First-principles data

Compound; Symmetry; Theory; Result
BaAu2Si2; I4/mmm; r2SCAN with the coupling to phonons; electronic heat capacity coefficient γ_el (r2SCAN functional) 6.86 mJ/(mol K²)
Ba2ZnCl6; P-62m; at 0 K, r2SCAN+rVV10; "largest clamped electro-optic coefficient 1.63 pm/V; maximum n³r (clamped) 9.1 pm/V; clamped n³r/ε in the optimal direction (ε parallel to the applied field) 1.10 pm/V"